DFT results

r2SCAN+rVV10 gives Rb2PuBr2Cl4 in C2/m a mean atomic volume of 32 Å³/atom.

r2SCAN shifted to the HSE06 gap predicts that Cu3TeS3F in R3m has a calculated optical absorption onset relative to Eg of 0.48 eV, a direct absorption edge (α = 10 μm⁻¹) of 2.04 eV, a direct absorption coefficient at 589 nm of 12 per μm and a η_max of an ideal 0.5 μm thick solar cell (direct transitions only) of 18.0 %.

r²SCAN gives La2Pd2Cu3 in C2/m a R at λ = 450 nm of 46 %, a R at λ = 550 nm of 52 %, a R at λ = 633 nm of 57 % and a R at λ = 650 nm of 59 %.

r²SCAN predicts that KLi2Bi3S6 in C2/m has an E_above_hull of 28 meV atom⁻¹, a cohesion energy of 3.23 eV/atom, a mass density of 4.98 g/cc and a formation energy with SOC of -0.763 eV/atom.

r2SCAN+U+rVV10 predicts that NiSnF4 in C2 has a me* of 1.40 mₑ.

r²SCAN gives Ba2Rh3O9 in I23 a plasma frequency ωp of 1.06 eV, a vF,rms of 1.25 ×10⁵ m/s, an interconnect figure of merit ρλ of 61.4 ×10⁻¹⁶ Ω m² and a charge-current spin polarization Pj of -100 %.

r2SCAN+rVV10 gives Ba2InAsTe5 in Cmc21 a mass density of 5.78 g/cc.

r²SCAN gives LiAgPu2S4 in P2/m a magnitude of ms(Pu) with SOC of 4.56 μ_B and a net spin magnetisation including spin-orbit coupling of 9.69 μB per formula unit.

r²SCAN predicts that LiYb2Cl5 in C2/c has a nearest-neighbour bond length d(Li–Cl) of 2.48 Å and a nearest-neighbour bond length d(Yb–Cl) of 2.74 Å.

r²SCAN predicts that BaMgIn2Sn in Imm2 has a mean atomic volume of 30 Å³/atom.

r²SCAN predicts that LaNi6Ga6 in Immm has an absorptive part of the interband relative permittivity at 3 eV of 13 and an absorptive part of the interband relative permittivity at 5 eV of 10.

r²SCAN predicts that Ca2Pt4CuAl3 in P-4m2 has a σ_abs/V for a small spherical nanoparticle in water at λ = 400–700 nm of 23 μm²/μm³ and a σ_abs/V for a small spherical nanoparticle in water at λ = 700–1350 nm of 4.4 μm²/μm³.